When the gas-phase reaction AlH2(Me-amd) → AlH + HMe-amd (HMe-amd: N,N'-dimethylacetamidine, Me-amd: N,N'-dimethylacetamidinate) is calculated with transition-state theory on r²SCAN-D4//PBE0-D3(BJ) with Lindemann falloff (remark: the same calculation in ωB97M-V missed its lab check on main-group rates; the saddle lies below the separated products; a bond opens before this saddle, over an unknown barrier), the log10 of the upper-bound rate coefficient in s⁻¹ (300 °C, 100 Pa N2 buffer gas) is -12.6.
We ran optB88-vdW//r²SCAN+rVV10 on the reaction HfCp2Cl2 → C10H9Cl2Hf* + H* (by C-H scission; HfCp2Cl2 = dichlorobis(cyclopentadienyl)hafnium) at a full inhibitor layer of acetylacetone (enol) (bound by Hacac → C5H7O2* + ½ H2; 2.5 per nm²) on clean (0001) facet of Ru (lateral cell area: 1.57 nm²) (remark: not checked against measurements; the inhibitors move aside, over an unknown barrier) and found that its energy of the adsorbed products relative to the separated reactants is 0.13 eV.
When the Σ67 (972)[-111] symmetric tilt grain boundary in bcc W is calculated with r2SCAN (remark: not checked against measurements), the interfacial work of separation is 4.88 J m-2.
We ran r²SCAN ΔSCF on HSE06+D3(BJ) geometries on an O atom (bonded to 1 O at 1.44 Å and 3 Hf at 2.29 to 2.32 Å; 1.4 Å from the defect's centre; 3.2 Å into the amorphous HfO2 from the interface) at an O dangling bond (backed by one Hf) (charge +1; 2.4 Å into the amorphous HfO2 from the interface) in a stack of amorphous HfO2 on monolayer MoS2 (remark: atoms' shifts narrowly missed their lab check; one small model of the interface; atoms move off their sites) and found that its core-level shift (CLS) of O 1s from its mean binding energy inside the pristine (defect-free) amorphous HfO2 is 2.72 eV.